DFT results

crystal; system; functional; remark; wave number (harmonic) [cm-1]; anharmonic wavenumber estimated from a Morse potential [cm-1]; harmonic vibrational frequency upon H-to-D isotopic substitution [cm-1]
amorphous Si₃N₄ surface terminated with 4.3 NH₂ and 4.3 NH groups per nm²; "band of the symmetric N-H stretch of NH2 bonded to Si (the higher in wavenumber of 2 such; one mode per cell) at the reacting site after the step N-H* + SiMe3(NMe2) → N-SiMe3* + HNMe2, cell area 1.2 nm²"; r2SCAN+rVV10; "such values missed their lab check in r2SCAN+rVV10; one small patch, and a learned potential made the glass; the product may have lower forms"; 3502; 3345; 2533